DFT results

[MACE-MPA-0 (machine-learned potential)] iron aluminum silicide (Fe4AlSi3) (No. 123), -1.6% (100) biaxial strain: E_strained − E_unstrained = 9.706 meV per atom, average in-plane stress (tensile positive) = -9.842 GPa
[r2SCAN+D3(BJ)] Ga5Al3Se7S (No. 156), at 0.5 gigapascals: hole effective mass mh* harmonically averaged over directions = 0.545 m₀
[r²SCAN] yttrium sesquisulfide (No. 206): effective mass of electrons = 0.60 m₀
[r²SCAN] strontium stannate (No. 74), +2% (100) biaxial strain: median optical transition energy E_med = 9.081 eV, average in-plane stress (tensile positive) = 6.258 GPa
[r²SCAN] lithium silver lead sulfide (LiAgPb2S3) (No. 8): volume = 24.0 Å3/atom
[r2SCAN+D3(BJ)] SnPt2SSe5 (No. 156), -3.6% (0001) biaxial strain: volume = 21.9 Å3/atom
[r²SCAN] aluminum scandium nitride (AlSc4N5) (No. 87): B0 = 219 GPa
[r²SCAN] calcium magnesium rhodium oxide (Ca2MgRhO6) (No. 148), -1.2% (0001) biaxial strain (remark: not the ground state): volume = 11.3 Å3/atom